First-principles data

Ba3SnO(100) grown on InGaAs2(100) [zincblende (110)]
functional: r²SCAN+rVV10
shortest distance across: 3.17 Å
interface dipole: -1.68 eV

C2/m CuAl(001) on P4/nmm CaHCl(001)
functional: r²SCAN+rVV10
shortest distance across: 2.48 Å
interface dipole: 1.00 eV

AuSn(0001)/BeS(110)
functional: r²SCAN+rVV10 with HSE06 band edges
remark: this method failed a lab check: a barrier's change between two metals on one substrate
electron barrier: 1.82 eV
hole barrier: 2.26 eV

gold contact on InP, Au(001)/InP(001), with selenium on the phosphorus site at the interface, impurity sheet density 0.72×10¹⁴ cm⁻²
functional: r²SCAN
remark: the Fermi level reaches a band edge; an idealized interface; this method failed its lab check on Si and Ge
shift of the electron barrier (doped less clean): -0.16 eV

F as an interstitial at the interface of In0.5Al0.5As on InP(001), 0.72×10¹⁴ per cm²
functional: r²SCAN
segregation energy (from the interior of InP): -0.48 eV
segregation energy (from the interior of In0.5Al0.5As): 0.01 eV

Pm-3m NiAl(111) on Pnma GdGaO3(110)
functional: r²SCAN+rVV10
remark: this method failed a lab check: work of separation
work of separation: 2.03 J/m²

Bi(0001)/Ta3N5(011)
functional: r²SCAN+rVV10
spacing: 1.67 Å

Rh(111)/PbF2(111)
functional: r²SCAN+rVV10 with HSE06 band edges
electron barrier: 2.70 eV

Pm-3m Ti3AlN(111) on P42/mnm TaO2(100)
functional: r²SCAN+rVV10
work of separation: 3.58 J/m²
shortest distance across: 2.02 Å
contact potential: 0.26 eV

Ag(001)/LaScO3(001)
functional: r²SCAN+rVV10
remark: this method failed a lab check: a work of adhesion's change between two substrates
work of separation: 0.98 J/m²
work of adhesion (at most twice the metal's surface energy): 0.98 J/m²
contact angle: 104 degrees

Ta2Ni contact on Cd2SeTe(001)
functional: r²SCAN with HSE06 band edges
remark: this method failed its lab check
electron barrier: 0.06 eV
hole barrier: 1.04 eV

amorphous Hf0.8La0.2O1.9 on In2AsP
functional: dielectric-dependent PBE0
remark: a learned potential made the glass; this method failed its lab check
calculated insulator gap: 6.216 eV

MoN(10-10) grown on LaSeF(10-10)
functional: r²SCAN+rVV10
shortest distance across: 2.22 Å
interface dipole: 0.61 eV

Re/a-HfSiO4 gate stack
functional: r²SCAN with HSE06 band edges
remark: a learned potential made the glass; doubtful
hole barrier: 4.341 eV

Sc(10-10)/1L MoS2
functional: r²SCAN+rVV10 with HSE06 band edges
remark: the sheet didn't stay whole; this method failed a lab check: a barrier's change between two contacts, against spectra
electron barrier: 0.858 eV
hole barrier: 1.22 eV

Pt(100)/1L phosphorene
functional: r²SCAN+rVV10 with HSE06 band edges
remark: this method failed a lab check: a barrier's change between two contacts, against spectra
electron barrier: 0.301 eV
hole barrier: 1.216 eV

CaAg contact on GaN(0001)
functional: r²SCAN with HSE06 band edges
remark: this method failed its lab check
electron barrier: 0.98 eV
hole barrier: 2.18 eV

LaPb3(111) grown on Ag2SiS3(10-1)
functional: r²SCAN+rVV10
remark: this method failed a lab check: work of separation
work of separation: 0.49 J/m²

P-6m2 NbN(10-10) on F-43m InSb(100)
functional: r²SCAN+rVV10 with HSE06 band edges
remark: this method failed a lab check: a barrier's change between two metals on one substrate
electron barrier: -0.22 eV
hole barrier: 0.31 eV

YIr contact on GaN(0001)
functional: r²SCAN
interface energy: 0.85 J/m²

MoSe2 on InSe
functional: HSE06 with r²SCAN's spin-orbit shift
calculated lower sheet's gap: 2.388 eV
calculated upper sheet's gap: 1.795 eV

NbB2 contact on AlGaN2(10-10)
functional: r²SCAN
interface energy: 1.78 J/m²

bilayer CrSe2
functional: r²SCAN+rVV10
normal stiffness: 77.6 GPa/nm
shear stiffness: 32.3 GPa/nm
gap between the layers' outermost nuclei: 2.831 Å

TaB on ZnS(110)
functional: r²SCAN
interface energy: 1.84 J/m²